At the r²SCAN level, a carbon interstitial (C_i) in monoclinic O2Zr (total magnetic moment 0 μB for q = +4 and 1 μB for q = +3, metastable configuration at q = +4) (remark: one charge is never the lowest (negative U); from an extrapolated curve; such barriers missed their lab check, and real ones can be far lower) shows a classical thermal barrier for electron capture from the 1D configuration-coordinate model, starting charge state +4 of 0.12 eV.

According to LDA on r2SCAN+rVV10 geometries, a shorted capacitor of polar (Pca21) Hf0.5Zr0.5O2 (001) between W(110) electrodes (8 cation planes thick, ordered alloy, bcc W strained to fit the film, abrupt single-domain model, polarization counted from cubic fluorite, with V in place of all the outermost cations and 1/2 O added for each outermost cation at its top interface) (remark: not checked against measurements; sensitive to spin; such voltages were far off in lab checks, mostly with the wrong sign) has an internal bias voltage at zero displacement field (top minus bottom electron barrier height) of 0.43 V.

At the DD-PBE0 on HSE06 geometries level, a zinc–cobalt defect pair (Zn_Si–Co_i) in Si (charge 0, spin 1/2, about Cs symmetry, nucleus: Si with 4 Si at 2.36 to 2.39 Å and 1 Co at 2.81 Å, 2.81 Å from the atom with the most spin, mean of 2 alike) (remark: the ground state is unsure; may be spin-contaminated) shows a spin density integrated over the atom's Voronoi cell of -0.003 electrons.

According to r2SCAN on HSE06 geometries, a fluorine–fluorine defect pair (F_O–F_O) in ordered Hf0.5Zr0.5O2 [Pc, No. 7] (polar orthorhombic phase, Hf and Zr in alternate (001) planes, charge +1, spin 1/2, on the O site with 1 Hf and 2 Zr at a mean 2.11 Å and the O site with 2 Hf and 1 Zr at a mean 2.11 Å, about C1 symmetry, nucleus: Zr with 7 O at 2.06 to 2.26 Å, 3.42 Å from the atom with the most spin) (remark: this charge is never the stable one) has a spin density integrated over the atom's Voronoi cell of 0.027 electrons.